DFT results

Q: What does r²SCAN+rVV10 give for the reaction MeSH → SMe* + H* (by S-H scission, opening one of the surface's Si-O bonds; MeSH = methanethiol) on non-crystalline SiO2 with 4.1 surface OH groups per square nanometer (1.45 nm² cell) (remark: not checked against measurements; one patch of a glass that a learned potential made; the slab has a lower form)?
A: The ΔE, separated reactants → adsorbed products is 0.08 eV.